First-principles data

- Cd5 S1 Se4 (I-4m2, #119): Stillinger-Weber (force field) elastic tensor component C<sub>44</sub> 37.64 GPa, VRH Poisson's ratio 0.250, longitudinal acoustic velocity (polycrystalline average) 4.212 km s⁻¹, transverse elastic wave velocity in the polycrystal 2.432 km s⁻¹, elastic Debye temperature θ<sub>D</sub> 267.7 K
- nickel indium nitride (Ni<sub>6</sub>In<sub>2</sub>N) (Fm-3m, #225), (111) surface, 8.7 Å film: SevenNet-0 (machine-learned potential) surface energy σ 0.83 J m-2